Calculated properties

We ran DFT-PBEsol on monoclinic As3LaP3Y5 (Cm, #8) and found that its density of states within about 0.4 eV of the Fermi level is 0.142 states/eV per atom and its energy of mixing from LaY5As6 and LaY5P6 in the C2/m structure is 4.720 meV/atom.

We ran DFT (r2SCAN) on V_{Ti}^0 in cubic NTi3Zr (Pm-3m, #221) (40-atom host supercell) and found that its density of states within about 0.4 eV of the Fermi level is 0.965 states/eV per atom.

We ran DFT (r2SCAN) on As substituting for Se (next to 1 Ta and 2 W) in a sheet of TaWS2Se2 (1 in 12) and found that its density of states within about 0.4 eV of the Fermi level is 0.420 states/eV per atom.

We ran mTASK on tetragonal AuNb2Ta3 (P4/mmm, #123) and found that its density of states within about 0.4 eV of the Fermi level is 0.849 states/eV per atom.

When Ti_{Ir} in D019 Ir3W (1 out of 18) is calculated with r2SCAN+D3(BJ)-ATM, the density of states within about 0.4 eV of the Fermi level is 0.608 states/eV per atom.

When S substituting for B in AlB2-type MnB2 (P6/mmm) (1 in 16) is calculated with DFT-PBEsol, the density of states within about 0.4 eV of the Fermi level is 0.432 states/eV per atom, the net spin moment of the cell is 0.004 μB and the largest spin moment on one atom is 1.968 μB.

We ran DFT-PBEsol on Cu_{Ni}^0 (5-fold site) in tetragonal Ca2CuGa4Ni3 (P-4m2, #115) (30-atom host supercell) and found that its density of states within about 0.4 eV of the Fermi level is 0.566 states/eV per atom.

We ran DFT (r2SCAN) on Cu substituting for Ni (site 1 of 4) in Ni2InSn (Pmm2) (1 in 12) (remark: doubtful: the average over energy may be far from the value at the Fermi level itself, and can even change the other way) and found that its density of states within about 0.4 eV of the Fermi level is 0.467 states/eV per atom.